crystal	space group	case	functional	remark	result
NbGeSb	P4/nmm	uniaxially strained by +1.5% along [110]	PBEsol	-	DOS within ~0.2 eV of EF 0.281 states/eV per atom; strain energy Es 3.324 meV atom⁻¹; uniaxial stress (tension positive) 3.701 GPa
β-NiAs2	-	-	PBEsol	-	DOS within ~0.2 eV of EF 0.407 states/eV per atom
MgBi	P-6m2	-1% biaxial strain in the (0001) plane	RPBE	-	DOS within ~0.2 eV of EF 0.518 states/eV per atom; Fermi velocity averaged over the Fermi surface 10.38 10⁵ m/s
Cd6GaBi	R-3m	-	rev-vdW-DF2	-	DOS within ~0.2 eV of EF 0.394 states/eV per atom
copper thallium telluride Cu2TlTe2	I4/mmm	under 2 GPa	PBE	-	DOS within ~0.2 eV of EF 0.345 states/eV per atom
intermetallic Fe2CoPd	Cmmm	-	LDA	-	DOS within ~0.2 eV of EF 0.836 states/eV per atom; spin polarisation near the Fermi level -43.19 %; maximum spin magnetic moment on a single atom 2.680 Bohr magnetons
δ2-MoN	-	biaxially strained by -0.75% in the (11-20) plane	PBE	-	DOS within ~0.2 eV of EF 0.469 states/eV per atom; Fermi velocity averaged over the Fermi surface 6.878 10⁵ m/s; strain energy Es 2.631 meV atom⁻¹; half-trace of the in-plane stress tensor (compression negative) -5.499 GPa
EuGeN2	P3m1	using the EuSnN2 cell parameters	PBE	doubtful	DOS within ~0.2 eV of EF 1.168 states/eV per atom; spin polarisation near the Fermi level 88.60 %
rhenium iridium copper nitride ReIrCu2N6	R-3	under 8 GPa	optB88-vdW	-	DOS within ~0.2 eV of EF 0.582 states/eV per atom
intermetallic NbW6	C2/m	+3% equibiaxial strain in (001), other strain components zero	PBE	-	DOS within ~0.2 eV of EF 0.388 states/eV per atom; half-trace of the in-plane stress tensor (compression negative) 16.76 GPa
1T-NiTe2	P-3m1	biaxially strained by +0.75% in the (10-10) plane	LDA	-	DOS within ~0.2 eV of EF 0.543 states/eV per atom; Fermi velocity averaged over the Fermi surface 6.094 10⁵ m/s; strain energy Es 0.944 meV atom⁻¹; half-trace of the in-plane stress tensor (compression negative) 0.855 GPa
ReAsBr	P-6m2	-	rVV10	-	DOS within ~0.2 eV of EF 1.000 states/eV per atom
MgAgZn2	Fm-3m	-	PBEsol	-	DOS within ~0.2 eV of EF 0.238 states/eV per atom; Fermi velocity averaged over the Fermi surface 12.65 10⁵ m/s
intermetallic CaCd4La	F-43m	using the BaCd4La cell parameters	PBEsol	-	DOS within ~0.2 eV of EF 0.542 states/eV per atom
zinc nickel boride ZnNiB	Pmn2_1	-	LDA (VWN)	-	DOS within ~0.2 eV of EF 0.350 states/eV per atom
platinum zinc germanide Pt3Zn3Ge2	Pm	-	LDA	-	DOS within ~0.2 eV of EF 0.321 states/eV per atom